Ba2MnAs2O8 (space group P-1) | HSE06 | theoretical largest energy gap near the Fermi level: 3.622 eV | theoretical HOMO-LUMO energy gap ΔE_HL: 3.622 eV | largest local spin magnetic moment μ_spin: 4.356 μB
RhTeS2(11-20) slab (space group R-3m, no. 166), film 10.6 angstroms in thickness | r²SCAN+SOC | vacuum work function: 4.69 eV
Ag4Zn2Al (space group Cmmm, no. 65), Sn incorporated on the Al sublattice, 1-in-4 replacement | PET-OMAD-S (machine-learned potential) | substitution energy E_sub: 0.38 eV
Pd8Cu2In(001) slab (space group C2/m, no. 12), film 11.8 angstroms in thickness | PBEsol | specific surface energy: 1.97 J/m^2
NiB (space group Pnma), (110) surface, 7.8 Å film | PBEsol | vacuum work function: 5.34 eV
TaPd (space group P4/nmm, no. 129), Zr incorporated on the Ta sublattice, 1-in-16 replacement | r2SCAN | cell length a: 3.292 Å | c: 6.094 Å | doped-site bond distance d_avg, averaged over the 14 nearest neighbours: 3.008 Å | relative variation of the volume per atom: 0.732 %
MoAl4(100) slab (space group I4/m, no. 87), film 13.1 angstroms in thickness | HSE06 | density of states within about 0.2 eV of the Fermi energy: 0.295 states/eV per atom
WRu2Si(110) slab (space group P4/mmm, no. 123), film 6.0 angstroms in thickness | r2SCAN | density of states within about 0.2 eV of the Fermi energy: 0.677 states/eV per atom